Relaxed structures from a DFT study of these cases:
- bis(ethylcyclopentadienyl)ruthenium adsorbed on a full inhibitor layer of (dimethylamino)trimethylsilane (bound by SiMe3(NMe2) → SiC5H14N* + ½ H2; 2.0 per nm²) on bare Cu(100)
- the reaction Ru(EtCp)2 → C14H17Ru* + H* (by C-H scission; Ru(EtCp)2 = bis(ethylcyclopentadienyl)ruthenium) at a full inhibitor layer of (dimethylamino)trimethylsilane (bound by SiMe3(NMe2) → SiC5H14N* + ½ H2; 2.0 per nm²) on bare Cu(100)
- bis(ethylcyclopentadienyl)ruthenium adsorbed on a full inhibitor layer of (dimethylamino)trimethylsilane (bound by SiMe3(NMe2) → SiC5H14N* + ½ H2; 2.0 per nm²), less one molecule per cell, on bare Cu(100)
- the reaction Ru(EtCp)2 → C14H17Ru* + H* (by C-H scission; Ru(EtCp)2 = bis(ethylcyclopentadienyl)ruthenium) at a full inhibitor layer of (dimethylamino)trimethylsilane (bound by SiMe3(NMe2) → SiC5H14N* + ½ H2; 2.0 per nm²), less one molecule per cell, on bare Cu(100)

They can include metastable forms and reference structures, such as a clean host or a free molecule. Learned potentials proposed many of the starting structures, and made any amorphous part.

A slab (C19Cu64H32NRuSi), relaxed in r2SCAN+rVV10 with the first 32 atoms held:
118
Lattice="10.07 0 0 0 10.07 0 0 0 25" pbc="T T F"
Cu 1.259 1.259 6
Cu 3.776 1.259 6
Cu 6.294 1.259 6
Cu 8.811 1.259 6
Cu 1.259 3.776 6
Cu 3.776 3.776 6
Cu 6.294 3.776 6
Cu 8.811 3.776 6
Cu 1.259 6.294 6
Cu 3.776 6.294 6
Cu 6.294 6.294 6
Cu 8.811 6.294 6
Cu 1.259 8.811 6
Cu 3.776 8.811 6
Cu 6.294 8.811 6
Cu 8.811 8.811 6
Cu 0 0 7.78
Cu 2.518 0 7.78
Cu 5.035 0 7.78
Cu 7.552 0 7.78
Cu 0 2.518 7.78
Cu 2.518 2.518 7.78
Cu 5.035 2.518 7.78
Cu 7.552 2.518 7.78
Cu 0 5.035 7.78
Cu 2.518 5.035 7.78
Cu 5.035 5.035 7.78
Cu 7.552 5.035 7.78
Cu 0 7.552 7.78
Cu 2.518 7.552 7.78
Cu 5.035 7.552 7.78
Cu 7.552 7.552 7.78
Cu 8.834 1.271 9.55
Cu 3.74 6.287 9.55
Cu 3.769 8.83 9.547
Cu 6.286 8.81 9.535
Cu 1.317 1.284 9.571
Cu 3.787 1.3 9.61
Cu 6.251 1.281 9.592
Cu 1.266 3.795 9.567
Cu 3.789 3.76 9.57
Cu 6.277 3.751 9.62
Cu 8.809 3.784 9.552
Cu 1.198 6.303 9.612
Cu 6.314 6.265 9.557
Cu 8.833 6.283 9.605
Cu 1.242 8.79 9.581
Cu 8.836 8.768 9.574
Cu 0.001 0.018 11.245
Cu 5.006 5.083 11.239
Cu 7.556 10.06 11.214
Cu 2.513 0.017 11.278
Cu 0.079 2.475 11.298
Cu 7.582 2.48 11.267
Cu 2.461 5.098 11.313
Cu 5.03 7.542 11.274
Cu 2.553 7.575 11.279
Cu 7.499 7.574 11.253
Cu 5.031 10.001 11.296
Cu 7.546 5.035 11.366
Cu 2.628 2.628 11.522
Cu 9.999 4.956 11.484
Cu 0.01 7.533 11.491
Cu 5.058 2.402 11.592
H 1.252 3.764 11.895
C 3.884 2.934 13.218
H 5.245 4.768 13.229
C 8.738 4.892 13.161
H 7.704 5.279 13.328
H 8.16 1.837 13.439
H 2.448 0.605 13.46
H 8.715 3.865 13.539
H 8.963 9.369 13.488
H 6.484 9.814 13.454
N 9.991 7.539 13.664
H 7.922 7.967 13.735
H 1.273 9.128 13.659
C 4.635 4.05 13.78
H 2.028 7.548 13.833
H 0.577 2.212 13.921
H 2.064 5.221 13.869
C 8.875 8.421 14.029
C 1.17 8.153 14.13
H 4.2 8.873 14.165
C 6.655 0.416 14.286
C 7.527 1.55 14.271
Si 9.759 5.886 14.331
C 2.382 1.122 14.431
C 3.316 2.281 14.393
H 5.557 7.808 14.492
H 0.269 0.682 14.743
C 0.94 1.54 14.706
Ru 5.467 2.222 14.677
C 1.367 5.188 14.71
H 1.27 4.142 14.997
C 4.716 8.329 14.96
H 8.85 8.635 15.107
H 2.704 0.404 15.192
C 4.507 4.1 15.195
H 1.183 8.287 15.224
H 4.035 7.569 15.35
C 6.065 0.306 15.579
C 7.472 2.164 15.553
C 3.677 3.008 15.572
H 1.825 5.717 15.551
H 0.861 2.06 15.664
H 8.012 3.046 15.86
H 4.96 4.828 15.853
H 7.834 6.358 15.883
C 8.881 6.065 15.99
C 5.186 9.266 16.066
C 6.562 1.406 16.355
H 8.902 5.104 16.513
H 3.372 2.756 16.579
H 9.372 6.794 16.642
H 4.326 9.687 16.598
H 5.745 8.691 16.816
H 6.295 1.617 17.381

A slab (C19Cu64H32NRuSi), relaxed in r2SCAN+rVV10 with the first 32 atoms held:
118
Lattice="10.07 0 0 0 10.07 0 0 0 25" pbc="T T F"
Cu 1.259 1.259 6
Cu 3.776 1.259 6
Cu 6.294 1.259 6
Cu 8.811 1.259 6
Cu 1.259 3.776 6
Cu 3.776 3.776 6
Cu 6.294 3.776 6
Cu 8.811 3.776 6
Cu 1.259 6.294 6
Cu 3.776 6.294 6
Cu 6.294 6.294 6
Cu 8.811 6.294 6
Cu 1.259 8.811 6
Cu 3.776 8.811 6
Cu 6.294 8.811 6
Cu 8.811 8.811 6
Cu 0 0 7.78
Cu 2.518 0 7.78
Cu 5.035 0 7.78
Cu 7.552 0 7.78
Cu 0 2.518 7.78
Cu 2.518 2.518 7.78
Cu 5.035 2.518 7.78
Cu 7.552 2.518 7.78
Cu 0 5.035 7.78
Cu 2.518 5.035 7.78
Cu 5.035 5.035 7.78
Cu 7.552 5.035 7.78
Cu 0 7.552 7.78
Cu 2.518 7.552 7.78
Cu 5.035 7.552 7.78
Cu 7.552 7.552 7.78
Cu 8.8 3.777 9.541
Cu 3.743 6.295 9.543
Cu 3.775 8.838 9.545
Cu 6.299 8.814 9.542
Cu 1.313 1.276 9.577
Cu 3.783 1.299 9.61
Cu 6.249 1.276 9.601
Cu 8.829 1.257 9.553
Cu 1.258 3.789 9.556
Cu 3.79 3.759 9.559
Cu 6.275 3.751 9.615
Cu 1.199 6.311 9.608
Cu 6.327 6.271 9.562
Cu 8.833 6.288 9.606
Cu 1.241 8.795 9.586
Cu 8.839 8.768 9.586
Cu 5.008 5.094 11.218
Cu 2.514 0.018 11.294
Cu 10.067 0.008 11.273
Cu 0.06 2.471 11.283
Cu 7.57 2.471 11.262
Cu 2.463 5.085 11.279
Cu 2.567 7.591 11.269
Cu 5.042 7.555 11.263
Cu 7.522 7.579 11.281
Cu 5.032 10.008 11.304
Cu 7.56 10.054 11.254
Cu 7.555 5.028 11.371
Cu 9.986 4.958 11.445
Cu 2.605 2.619 11.496
Cu 0.014 7.543 11.514
Cu 5.03 2.42 11.591
H 1.259 3.811 11.859
H 5.228 4.863 13.137
C 3.82 3.049 13.186
C 8.704 4.799 13.169
H 7.647 4.49 13.337
H 8.005 1.89 13.481
H 9.257 3.918 13.507
H 2.317 7.288 13.521
H 2.272 0.755 13.584
H 7.08 7.714 13.563
H 6.266 9.919 13.62
C 4.567 4.195 13.699
H 1.58 5.68 13.677
N 0.2 7.298 13.681
H 0.481 2.449 13.758
H 0.963 9.242 13.839
C 1.515 6.719 14.016
H 9.272 9.139 13.974
C 0.14 8.653 14.249
C 7.374 1.659 14.332
Si 8.963 6.227 14.299
C 6.467 0.556 14.415
C 3.194 2.492 14.383
H 3.796 9.335 14.435
C 2.207 1.379 14.489
C 7.405 7.225 14.491
C 0.786 1.905 14.658
Ru 5.339 2.419 14.72
H 4.977 8.073 14.718
H 0.066 1.104 14.821
H 6.608 6.532 14.779
C 4.391 4.344 15.103
H 1.701 6.748 15.098
C 4.261 8.729 15.213
H 2.46 0.74 15.341
H 7.486 7.993 15.264
H 0.236 8.646 15.347
H 0.723 2.593 15.506
C 3.53 3.292 15.521
C 7.352 2.345 15.579
C 5.879 0.545 15.716
H 4.83 5.108 15.729
H 3.492 8.102 15.666
H 7.938 3.215 15.832
H 0.192 4.934 16.019
C 9.469 5.686 16.029
C 4.933 9.597 16.27
C 6.425 1.664 16.429
H 3.192 3.109 16.532
H 8.604 5.255 16.541
H 9.812 6.528 16.638
H 4.178 0.039 16.876
H 5.486 8.953 16.967
H 6.174 1.94 17.444
